First-principles data

Q: What does LDA on r2SCAN+rVV10 geometries give for Zn on the Ga site at the 180° domain boundary on the (101̄0) plane in wurtzite GaN (inversion boundary IDB* with zigzag structure, defect with q = -1, periodic wall area 99 Å² per defect, wall moved without bending) (remark: not checked against measurements; uncorrected for its images' field, which can attract the wall)?
A: The E_b (wall step through the defect, easier direction) is 3.420 eV, the ΔE‡ of the domain-wall step through the defect, harder direction is 3.597 eV, the maximum cumulative energy rise as the domain wall passes the defect, easier direction is 3.579 eV and the maximum cumulative energy rise as the domain wall passes the defect, harder direction is 3.597 eV.